optB86b-vdW gives ScSi3 (scandium silicide) (Pm-3m, #221) a bulk modulus B of 95 GPa.

SevenNet-0 (machine-learned potential) predicts that Ca2MnFeSi2 (calcium manganese iron silicide) (P-4m2, #115) has a bulk modulus B of 31 GPa.

PET-OMat-S (machine-learned potential) gives CsY2CAs (P4mm, #99) a bulk modulus B of 26 GPa.

PBE+U gives Sr2NbZrO6 (strontium niobium zirconium oxide) (P4/mmm, #123) a bulk modulus B of 162 GPa.

DFT-LDA predicts that CaMgFeH6 (calcium magnesium iron hydride) (F-43m, #216) has a bulk modulus B of 77 GPa.

GGA-PBE gives LiBiO3 (R-3c) a bulk modulus B of 106 GPa.

PET-OMat-S (machine-learned potential) gives Hf2ZrNiSi4 (Pm) a bulk modulus B of 127 GPa.

SevenNet-0 (machine-learned potential) predicts that Hf2SnSe6 (hafnium tin selenide) (Immm, #71) (remark: doubtful: it relaxed to a cell whose proportions differ from the given one's by over 8%) has a bulk modulus B of 80 GPa.